Computed values

Formula; Theory; Shortest copper-copper distance [Å]
Σ7 (111) twist grain boundary in fcc Cu; r2SCAN meta-GGA; 2.35